## Ca2WMoO6 [C2/m]
hybrid DFT (HSE06) results
largest sphere-integrated Mo moment magnitude: 1.59 μB
largest sphere-integrated W moment magnitude: 0.34 μB

## Na2In2RhO6 [C2/m]
hybrid DFT (HSE06) results
largest sphere-integrated Rh moment magnitude: 0.64 μB

## Pa(HPO3)2 [P-3m1]
hybrid DFT (HSE06) results
largest sphere-integrated Pa moment magnitude: 0.81 μB

## LiCuF3 [Cc]
hybrid DFT (HSE06) results
largest sphere-integrated Cu moment magnitude: 0.82 μB

## LiMnHP2O7 [P-1]
hybrid DFT (HSE06) results
largest sphere-integrated Mn moment magnitude: 4.22 μB

## Sr2CeMnO6 [P2_1/c]
hybrid DFT (HSE06) results
largest sphere-integrated Mn moment magnitude: 2.67 μB

## CuMgFeF6 [P4_2nm]
hybrid DFT (HSE06) results
largest sphere-integrated Fe moment magnitude: 3.47 μB
largest sphere-integrated Cu moment magnitude: 0.82 μB

## Li4AlCr3O8 [P-1]
hybrid DFT (HSE06) results
largest sphere-integrated Cr moment magnitude: 2.44 μB

## NiHfF6 [R-3]
hybrid DFT (HSE06) results
largest sphere-integrated Ni moment magnitude: 1.78 μB

## TlMoHCl6 [P1]
hybrid DFT (HSE06) results
largest sphere-integrated Mo moment magnitude: 1.35 μB

## NiMnI6 [C2/m]
hybrid DFT (HSE06) results
largest sphere-integrated Mn moment magnitude: 4.19 μB
largest sphere-integrated Ni moment magnitude: 1.51 μB
largest sphere-integrated I moment magnitude: 0.13 μB

## Tl3CuCd2F9 [C2/m]
hybrid DFT (HSE06) results
largest sphere-integrated Cu moment magnitude: 0.83 μB

## CuMgP4O12 [C2/c]
hybrid DFT (HSE06) results
largest sphere-integrated Cu moment magnitude: 0.82 μB

## AgNiF3 [Cmcm]
hybrid DFT (HSE06) results
largest sphere-integrated Ni moment magnitude: 1.75 μB

## K2MnBr4Cl2 [I4/mmm]
hybrid DFT (HSE06) results
largest sphere-integrated Mn moment magnitude: 3.35 μB

## Mg3VCl8 [R-3m]
hybrid DFT (HSE06) results
largest sphere-integrated V moment magnitude: 2.50 μB